When a Li-on-Zn substitution in ZnInGaO$_{4}$ (space group R3m) (ordered model, q = -1, n$_{def}$ = 1×10²⁰ cm⁻³, T = 300 K, BTE-RTA without phonon-carrier scattering) is calculated with r2SCAN + T-matrix and Boltzmann transport (remark: this method missed its lab check on dopants that give free carriers; the defect's scattering is probably a little low; the real, disordered material conducts heat much less well), the frequency at which the cumulative κ$_{L}$ reaches 50% of its total is 1.6 THz and the phonon mean free path ℓ at which the normalised accumulated κ is 50% is 230 nm.
We ran PBE0-D3(BJ)//ωB97X-D3(BJ) on the gas-phase ion-pair formation e⁻ + dmae → (CH3)2NCH2CH2⁺ (rearranged) + O⁻ + e⁻ (parent molecule: 2-dimethylaminoethoxyl radical) (remark: not checked against measurements) and found that its thermochemical threshold at 0 K is 7.45 eV.